Simulation summary

crystal & symmetry & theory & refractive index at 589 nm (along a) & refractive index at 589 nm (along b) & refractive index at 589 nm (along c) \\
\hline
Ta$_{3}$LuO$_{9}$ & Pnma & r2SCAN shifted to the HSE06 gap & 2.24 & 2.28 & 2.20 \\